At the HSE06 on r2SCAN geometries level, a Ga atom (bonded to 4 O; to 5 O without the defect; 2.23 Å from the defect) at an O vacancy holding two H (charge 0; as two H on metals; the missing O was bonded to 2 Ga and 1 Zn; nearest metals Zn at 1.8 Å, Ga at 2.0 Å, Ga at 2.2 Å, In at 3.6 Å and Zn at 3.7 Å) in amorphous InGaZnO₄ cooled from the melt at 270 K/ps (remark: such values missed their lab check; a learned potential made the glass; includes a lasting rearrangement of the glass) shows a nuclear quadrupole coupling constant C_Q of ⁷¹Ga of 30.0 MHz.
According to r2SCAN with semicore states, a Ga atom (bonded to 4 O at 1.81 to 1.90 Å) (the lower in coupling of 2 such) in amorphous In-Ga-Zn oxide (In:Ga:Zn = 2:2:1) (defect-free, quenched sample 3) (remark: such values missed their lab check; a learned potential made the glass) has a nuclear quadrupole coupling constant C_Q of ⁷¹Ga of 17.7 MHz.
At the r2SCAN level, a Ga atom (bonded to 5 O at 1.83 to 2.08 Å) in amorphous In-Ga-Zn oxide (In:Ga:Zn = 1:3:6) (defect-free, quenched sample 4) (remark: such values missed their lab check; a learned potential made the glass) shows a nuclear quadrupole coupling constant C_Q of ⁷¹Ga of -9.5 MHz and an asymmetry parameter η of the electric field gradient tensor of 0.54.
At the r2SCAN level, a Ga atom (bonded to 5 O; 2.94 Å from the defect) at an O vacancy holding one H (charge -1; as H on metal; the missing O was bonded to 3 Ga; nearest metals Ga at 1.8 Å, Ga at 1.9 Å, Ga at 2.4 Å, Ga at 3.3 Å and Ga at 3.6 Å) in amorphous Ga₂O₃ (remark: such values missed their lab check; a learned potential made the glass; metals trap two of the electrons, and in HSE06 such forms are almost never as stable as charge +1) shows a nuclear quadrupole coupling constant C_Q of ⁷¹Ga of 12.9 MHz and an asymmetry parameter η of the electric field gradient tensor of 0.29.
According to HSE06 on r2SCAN geometries, a Ga atom (bonded to 4 O; to 5 O without the defect; 2.80 Å from the defect) at interstitial H (charge +1; as a hydroxyl; nearest metals Ga at 2.4 Å, In at 2.5 Å, Ga at 2.6 Å, In at 2.7 Å and Ga at 2.8 Å) in amorphous In-Ga mixed oxide with a molar In-to-Ga ratio of 1:2 (remark: such values missed their lab check; a learned potential made the glass; the sign means little, as η is near 1) has a nuclear quadrupole coupling constant C_Q of ⁷¹Ga of -20.8 MHz.
At the LAK on r2SCAN geometries level, a Ga atom (bonded to 4 O; 3.01 Å from the defect) at an O vacancy holding two H (charge +2; as one H on metal and a hydroxyl; the missing O was bonded to 2 In, 1 Ga and 1 Zn; nearest metals Ga at 1.8 Å, In at 2.2 Å, Zn at 2.5 Å, In at 2.5 Å and In at 3.6 Å) in non-crystalline In–Ga–Zn oxide with [In]:[Ga]:[Zn] = 2:3:1 (remark: such values missed their lab check; a learned potential made the glass; the sign means little, as η is near 1) shows a nuclear quadrupole coupling constant C_Q of ⁷¹Ga of 10.9 MHz.
At the LAK on r2SCAN geometries level, a Ga atom (bonded to 5 O at 1.84 to 2.10 Å) in non-crystalline In–Ga–Zn oxide with [In]:[Ga]:[Zn] = 4:2:3 (non-defective cell, melt-quench realization 1) (remark: such values missed their lab check; a learned potential made the glass; the sign means little, as η is near 1) shows a nuclear quadrupole coupling constant C_Q of ⁷¹Ga of 8.5 MHz.
At the LAK on r2SCAN geometries level, a Ga atom (bonded to 4 O; 3.95 Å from the defect) at an O vacancy (charge +2; the missing O was bonded to 3 In; nearest metals In at 2.1 Å, In at 2.2 Å, In at 2.6 Å, In at 2.7 Å and Zn at 3.6 Å) in non-crystalline In–Ga–Zn oxide with [In]:[Ga]:[Zn] = 3:1:2 (remark: such values missed their lab check; a learned potential made the glass) shows a nuclear quadrupole coupling constant C_Q of ⁷¹Ga of -18.1 MHz.
According to HSE06 on r2SCAN geometries, a Ga atom (bonded to 5 O at 1.80 to 2.07 Å) in amorphous In-Ga mixed oxide with a molar In-to-Ga ratio of 2:1 (non-defective cell, melt-quench realization 1) (remark: such values missed their lab check; a learned potential made the glass) has a nuclear quadrupole coupling constant C_Q of ⁷¹Ga of -16.8 MHz.
According to LAK on r2SCAN geometries, a Ga atom (with a share of the trapped electrons; neighbours O at 1.97, 1.98, 1.99 and 2.05 Å; nearest metal Ga at 2.64 Å; 1.64 Å from the defect) at an O vacancy (charge 0; the missing O was bonded to 3 Ga; nearest metals Ga at 1.6 Å, Ga at 1.6 Å, Ga at 2.3 Å, Ga at 3.3 Å and Ga at 3.7 Å) in amorphous Ga-Zn mixed oxide with a molar Ga-to-Zn ratio of 5:1 (remark: such values missed their lab check; a learned potential made the glass) has a nuclear quadrupole coupling constant C_Q of ⁷¹Ga of 19.5 MHz and an asymmetry parameter η of the electric field gradient tensor of 0.67.
According to r2SCAN, a Ga atom (bonded to 4 O; to 5 O without the defect; 2.96 Å from the defect) at interstitial H (charge -1; as a hydroxyl; nearest metals Ga at 2.5 Å, Ga at 2.5 Å, Ga at 2.7 Å, Ga at 3.0 Å and Ga at 3.1 Å) in amorphous In-Ga oxide (In:Ga = 1:5) (remark: such values missed their lab check; a learned potential made the glass; metals trap two of the electrons, and in HSE06 such forms are almost never as stable as charge +1; includes a lasting rearrangement of the glass) has a nuclear quadrupole coupling constant C_Q of ⁷¹Ga of 13.7 MHz and an asymmetry parameter η of the electric field gradient tensor of 0.64.
According to LAK on r2SCAN geometries, a Ga atom (bonded to 4 O at 1.85 to 1.91 Å) in non-crystalline In–Ga–Zn oxide with [In]:[Ga]:[Zn] = 4:1:1 (non-defective cell, melt-quench realization 2) (remark: such values missed their lab check; a learned potential made the glass) has a nuclear quadrupole coupling constant C_Q of ⁷¹Ga of 31.6 MHz.
According to r2SCAN, a Ga atom (bonded to 4 O; 2.91 Å from the defect) at an O vacancy holding one H (charge -1; as H on metal; the missing O was bonded to 1 In, 1 Ga and 2 Zn; nearest metals Ga at 1.5 Å, Zn at 1.9 Å, Zn at 2.6 Å, In at 2.7 Å and Ga at 3.6 Å) in non-crystalline In–Ga–Zn oxide with [In]:[Ga]:[Zn] = 1:3:2 (remark: such values missed their lab check; a learned potential made the glass; it may ionize in a larger cell; metals trap two of the electrons, and in HSE06 such forms are almost never as stable as charge +1) has a nuclear quadrupole coupling constant C_Q of ⁷¹Ga of 15.2 MHz and an asymmetry parameter η of the electric field gradient tensor of 0.45.
At the LAK on r2SCAN geometries level, a Ga atom (bonded to 4 O; 3.27 Å from the defect) at interstitial H (charge +1; as a hydroxyl; nearest metals Zn at 2.3 Å, Ga at 2.5 Å, In at 2.7 Å, Zn at 2.8 Å and Ga at 3.0 Å) in amorphous In-Ga-Zn oxide (In:Ga:Zn = 1:2:1) (remark: such values missed their lab check; a learned potential made the glass; includes a lasting rearrangement of the glass) shows a nuclear quadrupole coupling constant C_Q of ⁷¹Ga of 16.0 MHz.
According to r2SCAN with semicore states, a Ga atom (bonded to 5 O at 1.83 to 2.00 Å) in non-crystalline In–Ga–Zn oxide with [In]:[Ga]:[Zn] = 2:1:1 (non-defective cell, melt-quench realization 4) (remark: such values missed their lab check; a learned potential made the glass; the sign means little, as η is near 1) has a nuclear quadrupole coupling constant C_Q of ⁷¹Ga of 13.2 MHz.